Calculated properties

Within HISS, Cd3In2GaP3Se3 (Cm) is found to have a computed band gap of 1.87 eV.
Within WC, Tl2PtCl6 (Fm-3m) is found to have a computed band gap of 1.24 eV.